DFT results

Crystal	Theory	Remark	Result
BePt electrode on ZrO2	r2SCAN	a learned potential made the glass; this method failed a lab check: effective work function on HfO₂	metal gate effective work function 4.153 eV
Ca(111)/Ti-ended 211 MAX-type Ti2AlC(0001)	r2SCAN+rVV10	-	interfacial work of separation 2.17 J/m^2; adhesion work (no more than twice the surface energy of the metal) 1.12 J/m^2; contact angle 0 degrees; equilibrium interface separation d_eq 2.90 Å
tetragonal Ni3P(110) on top of cubic GeTe(100)	r2SCAN+rVV10	-	closest atomic contact across the interface 2.36 Å; dipole-induced potential shift at the interface 0.56 eV
orthorhombic Y4C5(110)/hexagonal CdSe(11-20)	r2SCAN+rVV10 with HSE06 band edges	this method failed a lab check: a barrier's change between two metals on one substrate	φ_Bn -0.27 eV; φ_Bp 1.73 eV
Pnma Ca2Sn(001) on Fm-3m MgS(100)	r2SCAN+rVV10 with HSE06 band edges	-	valence band step from MgS to Ca2Sn 2.99 eV; conduction band step from MgS to Ca2Sn -0.46 eV
hexagonal ZnS(10-10) [4H polytype]/β-Zr2N2S(10-10) interface	r2SCAN+rVV10 with HSE06 band edges	-	valence band step from Zr2N2S to ZnS -0.58 eV; conduction band step from Zr2N2S to ZnS 1.43 eV
cubic GaSb(110)/cubic InP(110) interface	HSE06	-	valence band step from InP to GaSb 1.07 eV
delafossite PtCoO2(01-12) on top of tetragonal BaTiO3(110)	r2SCAN+rVV10	-	closest atomic contact across the interface 1.87 Å; dipole-induced potential shift at the interface 1.32 eV
crystalline MoAlN2 on amorphous HfO2 with 2 O/nm² between them	r2SCAN	a learned potential made the glass	work function Φ of the detached electrode 4.853 eV; W_sep (unrelaxed) 4.417 J/m^2
ScPd/AlGaAs2(001) Schottky contact	r2SCAN	-	specific interface energy γ_i 0.10 J/m^2
Er/AlSb(110) Schottky contact	r2SCAN with HSE06 band edges	this method failed a lab check: a barrier's change between two contacts on one III–V crystal; this method failed a lab check: a barrier's change between two nitrides or other such compounds on Si or Ge; 4f levels left out	φ_Bn 0.71 eV; φ_Bp 0.86 eV
tetragonal TiAlN2(001) [rock salt (100)] on top of tetragonal AgGaS2(101)	r2SCAN+rVV10	this method failed a lab check: work of separation	interfacial work of separation 1.54 J/m^2